crystal & system & functional & remark & Hirshfeld magnetic moment of Zr [Bohr magnetons] & total magnetization [Bohr magnetons] \\
\hline
single Zr atom on freestanding 1T-ZrS2 monolayer with one S vacancy in the top S layer & at the highest point of the minimum-energy path through the sheet & r2SCAN+rVV10 & the spin state depends on the k-mesh & 0.29 & 0.0 \\